Crystal; Case; Method; Remark; Shortest bond from adsorbate Ti to surface Ru [Å]; Shortest bond from adsorbate Cl to surface Ru [Å]; Shortest bond from adsorbate Ti to surface O [Å]; Maximum change in Ti–Cl bond length upon adsorption [Å]
TiCl4 over Ru(0001) partly covered by a (2×2) O adlayer of one-quarter monolayer in hcp threefold hollows; coverage 0.99 per nm², intact; r2SCAN+rVV10; "partly dissociated, with a bond stretched by over 18%; at best metastable, as a reacted form is lower in r2SCAN+rVV10; a bond of the surface opens"; 3.00; 2.41; 1.71; 0.536